Calculated properties

crystal & symmetry & functional & remark & softest optical mode frequency at q = 0 (negative if unstable) [cm⁻¹] \\
\hline
Zr2Ga & P63/mmc & vdW-DF-C09 & - & 99.49 \\
BaPb$_{3}$O$_{4}$ & I4mm & r2SCAN & doubtful: it relaxed to a cell whose proportions differ from the given one's by over 8% & 59.60 \\